Computed values

Tin diffusing by the vacancy mechanism in tantalum(III) nitride (TaN) in #187 (on N's site, paired with a vacancy of N) was studied in optB86b-vdW on r2SCAN geometries (remark: not checked against measurements; may not be converged with the cell's size; a structure wasn't relaxed in its final electronic state), where its solute–vacancy binding energy (positive = attractive) equals 0.65 eV.

The v(C)–v(C) complex in carbon (C) in #227 (net spin 1 μB at charge -1 and 0 μB at charge -2) was studied in HISS (remark: the spin is unsure; may be a broken-symmetry spin state; such values missed their lab check), where its PL band width W(0 K) for electron capture by the -1 state equals 0.21 eV and its full width at half maximum of the emission band at 0 K for hole capture at charge -2 equals 0.23 eV.

Within r²SCAN, the point defect Ir(Hf) in zircon-type hafnium(IV) silicate (remark: this charge state isn't settled) is found to have a nearest-neighbor Ir-O distance (charge state +2) of 1.97 angstrom, a displacement of Ir from the lattice site in charge state +2 of 0.23 angstrom, a nearest-neighbor Ir-O distance (charge state +1) of 2.01 angstrom, a displacement of Ir from the lattice site in charge state +1 of 0.22 angstrom, a nearest-neighbor Ir-O distance (charge state 0) of 2.00 angstrom and a displacement of Ir from the lattice site in charge state 0 of 0.46 angstrom.

the exchange reaction Rh(CH2CHCH2)3(g) + TiCl4(g) → Rh(CH2CHCH2)2Cl(g) + Ti(CH2CHCH2)Cl3(g) was studied in ωB97X-D3(BJ), where its distance between the newly bonded Rh and Cl atoms in the first product equals 2.34 angstrom, its Mayer bond order of the new Rh-Cl bond in the first product equals 0.78, its Hirshfeld atomic charge of rhodium in product 1 equals 0.38 e, its d(Ti–C) of the new bond in the second product equals 2.15 angstrom, its MBO of the newly formed Ti–C bond in product 2 equals 1.73 and its charge on the titanium centre in the second product by Hirshfeld partitioning equals 0.38 e.

The Al(La)–O(i) complex in hexagonal lanthanum sesquioxide in #164 (charge +1, spin 1/2, about C1 symmetry) was studied in DD-PBE0 on HSE06 geometries, where its total net spin on aluminum atoms equals -0.01 electrons, its total net spin on lanthanum atoms equals -0.01 electrons and its total net spin on oxygen atoms equals 1.01 electrons.

Within DD-PBE0, Si self-diffusion along the Σ5 (001) twist grain boundary in diamond-cubic Si (charge 0) (remark: not checked against measurements) is found to have a silicon vacancy formation energy of 1.52 eV and a silicon self-interstitial formation energy of 2.28 eV.

An O atom (neighbours Ga at 1.84 Å (which has 4 O), Ga at 1.87 Å (4 O), Ga at 2.04 Å (6 O)) in amorphous In-Ga-Zn oxide (In:Ga:Zn = 1:4:1) (defect-free, quenched sample 3) was studied in HSE06 ΔSCF on r2SCAN geometries (remark: not checked against measurements; a learned potential made the glass), where its oxygen 1s core-level binding energy minus its mean value in the film without defects equals -0.01 eV.

a bilayer of MoSSe (S-Mo-Se from the bottom) on MoSSe (Se-Mo-S from the bottom) sliding from AbA BcB to AbA CaC stacking (under a vertical pressure of 8 GPa, sites lettered from the bottom, anions in capitals) was studied in LDA (remark: the same calculation in r2SCAN+rVV10 missed its lab check), where its shear DW width (FK model) equals 1.88 nm.

An O atom (bonded to 3 Ga; 3.04 Å from the defect) at an O vacancy holding one H (charge -1; as H on metal; the missing O was bonded to 1 In and 2 Ga; nearest metals Ga at 1.7 Å, Ga at 1.9 Å, In at 2.2 Å, In at 3.2 Å and Ga at 3.5 Å) in In-Ga-O in the amorphous phase (In:Ga at. ratio 1:2) was studied in LAK on r2SCAN geometries (remark: such values missed their lab check; a learned potential made the glass; the structure isn't a minimum in HSE06; metals trap two of the electrons, and in HSE06 such forms are almost never as stable as charge +1), where its ¹⁷O NMR quadrupolar coupling parameter C_Q equals 6.09 MHz.

the surface reaction CH3CH(CH3)NCHCHNC(CH3)CH3_ads → CH3CH(CH3)NCHCHNC(CH2)CH3_ads + H_ads on NiSi(010) terminated by both Ni and Si atoms (axis convention b < a < c) was studied in rev-vdW-DF2 (remark: this method missed its lab check), where its forward activation barrier from the adsorbed reactant equals 0.89 eV.

Within PBEsol ΔSCF on r2SCAN+rVV10 geometries, a Si atom (in C4H12N2Si; bonded to 2 N, and to 2 Ir of the surface) of reacted SiH2(NMe2)2 (split into C4H12N2Si (on Ir) and 2 × H (on Ir)) on pristine iridium (111) substrate (coverage 0.98 per nm²) (remark: its lab check passed, but had no case like this; other products may be lower) is found to have a Si 2p3/2 core-level binding energy (CLBE, Fermi-level reference, aligned to one measured peak) of 100.00 eV.

Within DD-r2SCAN, the In(Ga)–v(Ga) complex in wurtzite gallium mononitride (net spin 1 μB at charge -2 and 0 μB at charge -3) (remark: such barriers missed their lab check, and real ones can be far lower) is found to have an E_b,n (classical, CC diagram, q = -2 before capture) of 0.09 eV, a Marcus barrier for electron capture in charge state -2 of 0.12 eV and an E_b (Marcus), hole capture, q = -3 of 1.55 eV.

Diffusion of cobalt-site platinum via cobalt vacancies in alpha-cobalt metal (path: the lowest for long-range travel) was studied in RPBE (remark: a rival form or path lies close; this method missed its lab check), where its lowest principal component of the activation elastic dipole tensor, transition state minus the orientation average of the ground state (positive if the crystal expands) equals -5.0 eV, its middle eigenvalue of ΔP = P_saddle − ⟨P_ground state⟩, with ⟨ ⟩ the average over orientations (positive for lattice expansion) equals 0.1 eV and its max. principal value of the migration dipole tensor, transition state minus orientational average of the ground state (> 0 for expansion) equals 8.5 eV.

a Ga vacancy near the interface of a HfO2 layer on a GaAs(110) substrate (7.1 Å into the GaAs from interface 2, the lower (110) face of GaAs against HfO2, at a site bonded to 4 As) was studied in r²SCAN (remark: one site in one model; a metastable level in HSE06; the same calculation in HSE06 missed its lab check), where its ε(-1/-2) − E_VBM, GaAs equals 0.16 eV.

The band of the Si-O stretch of O bonded to Hf and Si (mixed with the Hf-O stretch of O bonded to Hf and Si; one mode per cell) at the reacting site after the step O-H* + HfCp2Cl2 → O-Hf(C5H5)2Cl* + HCl on (101)-oriented alpha-cristobalite SiO2 with 4.9 Q3 Si-OH surface sites per nm² (1.6 nm² cell) was studied in GGA-PBEsol (remark: the product may have lower forms), where its mean bond length ⟨r⟩ of the stretching bonds equals 1.614 angstrom.

Within HISS, N substituting for O near the a-Al2O3/a-InGa3Zn2O8 interface (6.3 Å into the amorphous InGa3Zn2O8 from interface 1, at a site bonded to 1 Ga + 2 In + 1 Zn) (remark: one site in one model; a metastable level in HSE06; includes a wider rearrangement of the stack; a lower state of another sort isn't counted; not converged with the cell's size; an unsure charge correction; the same calculation in HSE06 missed its lab check) is found to have a (+5/+4) charge transition level above the VBM of amorphous InGa3Zn2O8 of 2.75 eV and a (+4/+3) charge transition level above the VBM of amorphous InGa3Zn2O8 of 2.69 eV.

Within r2SCAN+rVV10, ZrCp(NMe2)3 adsorbed on fluorinated anatase TiO2(101), with 5.2 terminal F and 5.2 bridging F per nm² (coverage 0.86 per nm², intact) (remark: the gap nearly closes, so it's sensitive to the cell and method) is found to have a shortest interfacial Zr-F bond, adsorbate Zr to substrate F of 2.26 angstrom, a largest change in Zr-N bond length on adsorption of 0.115 angstrom, a largest change in Zr-C bond length on adsorption of -0.086 angstrom and a largest change in C-C bond length on adsorption of 0.012 angstrom.

Within r²SCAN, Ru substituting for Ti at the (113) twin boundary in C54 TiSi2 (one solute atom per 0.72 nm², with a the shortest axis and c the longest) (remark: not checked against measurements) is found to have a minimum segregation energy over all sites, relative to a substitutional site in bulk TiSi2 (negative if bound) of -1.14 eV.

A Zn atom (bonded to 5 O; to 4 O without the defect; 3.34 Å from the defect) at interstitial H (charge -1; as H on metal; nearest metals Ga at 1.6 Å, Zn at 2.6 Å, Ga at 2.8 Å, Zn at 2.9 Å and In at 3.0 Å) in amorphous In-Ga-Zn oxide (In:Ga:Zn = 1:2:1) was studied in r²SCAN (remark: such values missed their lab check; a learned potential made the glass; usually not the lowest form at this charge; includes a lasting rearrangement of the glass), where its ⁶⁷Zn C_Q equals 19.6 MHz and its EFG tensor asymmetry equals 0.85.

gaseous AlEt2 (name: diethylaluminium) was studied in binary-encounter-Bethe (BEB) theory on Hartree-Fock orbitals with an ωB97M-V threshold (remark: this method missed its lab check), where its maximum total electron-impact ionization cross section equals 15.1 Å².

the gas-phase dissociative electron attachment e⁻ + Ru(CO)(tBu-dad) → Ru(tBu-dad)⁻ + CO (tBu-dad: 1,4-di-tert-butyl-1,4-diazabutadiene) was studied in B2GP-PLYP-D3(BJ)//ωB97X-D3(BJ) (remark: not checked against measurements; a ground state's spin is unsure), where its thermochemical threshold at 0 K equals 2.27 eV.

Zinc diffusing by the vacancy mechanism in rhenium (Re) in #194 (on Re's site, paired with a vacancy of Re) was studied in r²SCAN, where its Q_Bader(Zn), lowest-energy state equals 0.09 e, its Zn magnetic moment in the lowest-energy configuration equals 0 μ_B, its ground-state relaxation volume equals -5.7 Å3 and its minimum Zn-Re distance in the ground state equals 2.70 angstrom.

A surface Mo atom (bonded to 10 Mo, and to Co of the adsorbate; level with the adsorbate-free surface's top heavy atom; one of 4 alike) beside the adsorbed product of the step CoCp2 → Co(C5H5)* + C5H5* on pristine molybdenum (110) substrate (coverage 0.89 per nm²) was studied in PBEsol ΔSCF on r2SCAN+rVV10 geometries (remark: its lab check passed, but had no case like this; the product may have lower forms), where its Mo 3d5/2 core-level binding energy (CLBE, Fermi-level reference, aligned to one measured peak) equals 227.72 eV and its Mo 3d5/2 core-level shift with respect to the substrate line equals -0.17 eV.

the AlH(CH3)2* → AlH(CH3)* + CH3* step on a mixed Al/Ir-terminated IrAl(110) slab carrying 2.9 co-adsorbed PF3 per nm² (1.02 nm² cell) was studied in RPBE//rev-vdW-DF2 (remark: the layer rearranges into a higher form than its reference, and a lower one may exist), where its transition-state energy relative to the gas-phase reactant equals -1.00 eV.

An O atom (bonded to 4 Zn; 3.41 Å from the defect) at an O vacancy holding one H (charge +1; as H on metal; the missing O was bonded to 2 In and 2 Zn; nearest metals Zn at 2.0 Å, Zn at 2.0 Å, In at 2.2 Å, In at 2.9 Å and Zn at 3.2 Å) in amorphous In-Zn oxide (In:Zn = 1:5) was studied in r²SCAN (remark: not checked against measurements; a learned potential made the glass; without the cell's charged background, about 0.2 eV higher per unit of positive charge; with the core hole its sign may differ), where its initial-state oxygen 1s core-electron binding energy minus its mean value in the film without defects equals 0.18 eV and its ΔE_B(O 1s, initial state) with respect to the same site in the defect-free cell equals 0.10 eV.

The reaction O-H* + (O)2Zr(NEtMe)2* → (O)3Zr(NEtMe)* + HNEtMe (later ligand exchange; following O-H* + Zr(NEtMe)4 → O-Zr(NEtMe)3* + HNEtMe and then O-H* + O-Zr(NEtMe)3* → (O)2Zr(NEtMe)2* + HNEtMe; the grafted Zr is bonded to four O of the surface) on monoclinic ZrO2(-111) hydroxylated to 4.5 bridging OH/nm² (1.33 nm² cell) was studied in HSE06-D3(BJ)//r2SCAN+rVV10 (remark: not checked against measurements; the initial surface has a lower form), where its reaction energy, separated-product limit, at the best site found equals 0.80 eV.

Within r2SCAN+rVV10, the reaction O-GaCl2* + H2O → O-GaCl(OH)* + HCl (co-reactant's ligand exchange; following O-H* + GaCl3 → O-GaCl2* + HCl; the grafted Ga is bonded to one O and one OH of the surface) on wurtzite-phase ZnO(0001) ALD starting surface with 5.6 bridging hydroxyls (OH) per nm² (1.08 nm² cell) (remark: the polar slab has an unscreened field; the reference surface relaxed to a lower form; the saddle covers only part of the step) is found to have a ZPE contribution to the surface reaction barrier E_a, referenced to the adsorbed reactant of -0.02 eV and a zero-point correction to E_TS, with the separated reactants as the zero of energy of 0.05 eV.

Within HSE, interstitial O near the interface of Al2O3 on Si(001) (5.2 Å into the amorphous Al2O3 from interface 2, the lower (001) face of Si against Al2O3, bonded to 2 Al + 1 O at charge 0, bonded to 3 Al at charge -2) (remark: one site in one model; shallow levels aren't counted; its depth differs with its charge) is found to have a q for all E_F within the Si band gap of -2 e.

Within r²SCAN, a freestanding 0.39-nm-thick (111)-oriented thin film of tantalum(IV) carbide (TaC) in #225 (3 atomic layers, both faces Ta-terminated) (remark: not checked against measurements) is found to have an energy per atom relative to the bulk crystal at 0 K (excess atoms referenced to Ta metal) of 0.808 eV/atom and an excess energy per unit nominal surface area at 0 K with metallic tantalum as the reference for surplus atoms of 2.25 J/m2.

Within r²SCAN, an N dangling bond (backed by two Si) with Se in place of the N near the interface of nitrided SiO2 on Si0.75Ge0.25(110) strained to Si (0.2 Å into the Si0.75Ge0.25 from interface 2) (remark: one site in one model; shallow levels aren't counted) is found to have a sole stable charge state within the Si0.75Ge0.25 band gap of 0.00 e.

Within GGA-PBEsol, barium metatitanate (BaTiO3) in #99 (tetragonal perovskite structure, in shear on (010) along [101], other stresses relaxed) (remark: in r2SCAN the structure is unstable, or nearly so, even before it's strained; the structure may change to another form before the highest stress) is found to have a shear component of the Cauchy stress at an imposed shear strain of 1.92% of 1.72 GPa, a shear component of the Cauchy stress at an imposed shear strain of 2.4% of 2.28 GPa, a shear component of the Cauchy stress at an imposed shear strain of 3.5% of 3.38 GPa, a shear component of the Cauchy stress at an imposed shear strain of 7% of 6.67 GPa, a shear component of the Cauchy stress at an imposed shear strain of 10.5% of 9.19 GPa and a shear component of the Cauchy stress at an imposed shear strain of 14% of 10.5 GPa.

Within ωB97M-V/SMD//B3LYP-D4, In-N bond breaking by HCl(aq) in InN modeled as an In(NH2)2(NH3)-NHIn(NH2)2(NH3) cluster (3 further explicit waters, etchant at 1 mol/L, its parts already together, a path on which the metal first binds the new group) (remark: this method missed its lab check; includes the metal's uptake of water; the metal may hold too few waters; forms with a further bridge, which can be much lower, were left out) is found to have a Gibbs free energy of the reactant complex relative to the separated reactants at 25 °C of -293.5 kJ/mol, a ΔG of TS1 for In-Cl bond formation at 25 °C with respect to the separate reactants of -274.3 kJ/mol, a ΔG of the intermediate vs. separated reactants (bond intact, new ligand other than H2O on the metal, 25 °C) of -282.6 kJ/mol, a ΔG‡(TS2) with respect to the separated reactants for In–N bond scission at 25 °C of -228.6 kJ/mol and a Gibbs free energy of the product complex relative to the separated reactants at 25 °C of -255.6 kJ/mol.